formula	symmetry	case	theory	remark	result
Zr2CoS4	Cm	-	HSE06 hybrid DFT	-	theoretical band gap 0.0 eV
Ti2Pt3S5Se5	Cm	atomically thin sheet, 2-layer	HSE06+D3(BJ)	doubtful: this k-mesh is coarse for a metal	valence band maximum below the vacuum level 6.3 eV
BaRuIrGe2	I-4m2	-	r²SCAN+SOC	doubtful: it includes the strain energy of another functional's geometry	heat of formation -0.6 eV per atom
KLaIn2Cl6	R3	neutral missing Cl atom (v_Cl) (site 1 of 2), 30-atom simulation cell	HSE06 hybrid DFT	-	theoretical maximum gap around the Fermi energy 2.553 eV; theoretical E_LUMO − E_HOMO 1.038 eV; net spin magnetisation per cell 1 μB; maximum atom-resolved spin moment 0.174 μB
Sr2Ca6Ir	Fm-3m	(111) surface, 13.0 Å film	PET-MAD-S 1.6 (machine-learned potential)	-	surface formation energy 0.4 J/m^2
Nb2NiSi2	Immm	substitutional vanadium impurity at the Nb site, 25% V doping	DFT-LDA	-	DOS near EF (about ±0.4 eV) 0.409 states/eV per atom
delafossite PtCoO2	-	substitutional Re impurity at the Pt site (Re_Pt), sublattice concentration 1/7	HSE06 hybrid DFT	-	DOS near EF (about ±0.4 eV) 0.097 states/eV per atom; spin polarisation of the electronic states near the Fermi level -8.71 %; net spin magnetisation per cell 2.227 μB; maximum atom-resolved spin moment 1.405 μB
Co5NiCu2	Pmm2	neutral Co vacancy (next to 8 Co and 4 Cu), 32-atom cell	HISS	doubtful: the cells may be in different spin or electronic states, so their differences needn't come from the stated change	DOS near EF (about ±0.4 eV) 0.255 states/eV per atom; spin polarisation of the electronic states near the Fermi level -14.49 %; net spin magnetisation per cell 40.22 μB; maximum atom-resolved spin moment 2.244 μB
BaMnP2O7	P-1	neutral missing P atom (v_P) (site 1 of 2), 44-atom simulation cell	r²SCAN+rVV10	-	net spin magnetisation per cell 15 μB; maximum atom-resolved spin moment 3.464 μB
(101)-oriented TaCo8 surface	I4/mmm	9.6-Å-thick slab	r²SCAN+rVV10	-	DOS near EF (about ±0.2 eV) 0.787 states/eV per atom; spin polarisation of the electronic states near the Fermi level -66.20 %; maximum atom-resolved spin moment 1.972 μB
BaTaRuAs2	I-4m2	substitutional Si impurity at the As site (Si_As), sublattice concentration 1/10	r2SCAN meta-GGA	-	DOS near EF (about ±0.4 eV) 0.451 states/eV per atom
(11-20)-oriented Zr2NiP2 surface	P63/mmc	5.6-Å-thick slab	N12	doubtful: it includes the strain energy of another functional's geometry	surface formation energy 2.1 J/m^2
Ba2RuO2Se2	C2/m	substitutional As impurity at the Se site (As_Se), 12.5% As doping	r2SCAN meta-GGA	doubtful: the cells may differ in a second way, such as a distortion that only some of them made, so their differences needn't come from the stated change	average bond length at the dopant site (2 nearest neighbors) 2.432 Å
Ga3Al2BAs6	P1	substitutional Pb impurity at the Al site (Pb_Al) (site 1 of 2), sublattice concentration 1/4	r2SCAN meta-GGA	-	length of lattice vector a 3.956 Å; cell length b 6.860 Å; c-axis length 10.47 Å; average bond length at the dopant site (4 nearest neighbors) 2.708 Å; relative change in mean atomic volume 3.618 %
(110)-oriented rocksalt BaPo surface	-	12.5-Å-thick slab	r²SCAN+D4+SOC	doubtful: it includes the strain energy of another functional's geometry	surface formation energy 0.6 J/m^2
Cd5Zn2Se3Te4	R3m	substitutional Sb impurity at the Se site (Sb_Se) (site 2 of 3), sublattice concentration 1/9	M06-SX	doubtful	net spin magnetisation per cell 0.000 μB; maximum atom-resolved spin moment 0.082 μB
Rh3Pt	Pm-3m	neutral missing Rh atom (v_Rh), 32-atom simulation cell	r²SCAN+SOC	-	DOS near EF (about ±0.4 eV) 1.405 states/eV per atom
Ta7BiGa4C4	P-3m1	far pair	r2SCAN meta-GGA	doubtful	pair binding energy (negative = bound) -0.264 eV
ZnCu3O4	Pm-3m	-	GGA-PBEsol	-	heat of formation -0.7 eV per atom
MgCdZnSe3	P3m1	-	r2SCAN meta-GGA	-	hole effective mass mh* harmonically averaged over directions 0.381 m0
(010)-oriented ZnSiO3 surface	Pnc2	14.4-Å-thick slab	GGA-PBEsol	-	valence band maximum below the vacuum level 6.8 eV
MgLa2Zn4Si3	P-4m2	-	HSE06 hybrid DFT	-	elastic stiffness coefficient c33 132.7 GPa; elastic stiffness coefficient c44 59.29 GPa; Poisson's ratio (Voigt–Reuss–Hill average) 0.220
B1 GaN	-	substitutional Sc impurity at the Ga site (Sc_Ga), sublattice concentration 1/16	r2SCAN meta-GGA	-	substitutional energy -3.8 eV
(100)-oriented CsHg2GaSe4 surface	I222	13.3-Å-thick slab	SevenNet-0 (machine-learned potential)	-	surface formation energy 0.2 J/m^2
InGa3As4	Pm	neutral As-on-In antisite defect (As_In), 32-atom cell, μi = μi(pure element)	PET-OMat-S (machine-learned potential)	-	defect formation enthalpy ΔHf 1.4 eV
In2BiSe4	Imma	substitutional Pb impurity at the In site (Pb_In) (6-fold site), sublattice concentration 1/8	r2SCAN meta-GGA	-	length of lattice vector a 8.392 Å; cell length b 8.441 Å; c-axis length 11.84 Å; average bond length at the dopant site (6 nearest neighbors) 3.048 Å; relative change in mean atomic volume 1.159 %
blue gold (AuIn2)	-	substitutional Rh impurity at the In site (Rh_In), sublattice concentration 1/16	MS-B86bl	doubtful: it includes the strain energy of another functional's geometry	substitutional energy 1.4 eV
CuBS2	I-42d	Mo substituting for Cu, 1 in 10	DFT-LDA	-	net spin magnetisation per cell 0.998 μB; maximum atom-resolved spin moment 0.451 μB
LaPtGe3	I4mm	Nd substituting for La, 1 in 5	GGA-PBEsol	-	length of lattice vector a 4.483 Å; c-axis length 9.851 Å; average bond length at the dopant site (17 nearest neighbors) 3.367 Å; relative change in mean atomic volume -0.332 %
V2FePt6	P-62m	-	GGA-PBEsol	not the ground state	heat of formation -0.4 eV per atom
(100)-oriented CaRh2GaSi surface	I4mm	8.2-Å-thick slab	HSE06 hybrid DFT	-	DOS near EF (about ±0.2 eV) 0.399 states/eV per atom
(010)-oriented NbV2W3Mo6 surface	Cmmm	4.7-Å-thick slab	GGA-PBEsol	-	surface formation energy 3.8 J/m^2